Simulation summary

zinc-blende GaAs [F-43m], O on As's site next to a vacancy of Ga, charge 0, C3v symmetry by DFT (r2SCAN) (remark: another spin is lower in r2SCAN) → mean distance from O to 3 Ga neighbours (for the defect's O, 64-site cell, one k-point) 2.006 Å, net spin moment 2 μB